Formula	System	Theory	Remark	Harmonic wavenumber [cm-1]	Harmonic wavenumber with D in place of H [cm-1]
otherwise H-saturated Si(110) surface	band of the Ge-Si stretch of SiH3 bonded to Ge (mixed with the motion of the slab's own bonds; one mode per cell) at the reacting site after the step SiH4(g) → SiH3* + H* (at two bonded surface atoms (bare Ge and bare Ge)), lateral cell size 1.3 nm²	r²SCAN+rVV10	the product may have lower forms	341	329